First-principles data

MnRu3Ga2 (P-3m1) | r2SCAN | ΔHf -0.3 eV atom⁻¹
Be2C3 (Pnnm) | PBEsol | ΔHf 0.3 eV atom⁻¹
CdHfZn (I4mm) | OFR2 | ΔHf -0.1 eV atom⁻¹
In2GaAs3 (Cmc21) | r2SCAN | ΔHf -0.4 eV atom⁻¹
AgRhSe2 (R3m) | PET-MAD-S 1.6+D3(BJ) (machine-learned potential) | ΔHf -0.3 eV atom⁻¹
ordered Mg2Sn0.5Si0.5O4 (F-43m) | rMS-RPBEl | ΔHf -2.3 eV atom⁻¹
HfTiGe (Ima2) | TM | ΔHf -0.7 eV atom⁻¹
V5WN6 (P-62m) | r2SCAN | ΔHf -1.2 eV atom⁻¹
MgAl2SnAs4 (I-42m) | TM | ΔHf -0.3 eV atom⁻¹
KNaAsH (P3m1) | PET-OMat-S (machine-learned potential) | ΔHf -0.3 eV atom⁻¹
ordered Ga0.75Al0.25As0.25P0.75 (Pmm2) | r2SCAN | ΔHf -0.6 eV atom⁻¹
Cs2NaInBr2Cl4 (I4/mmm) | PBEsol | ΔHf -1.7 eV atom⁻¹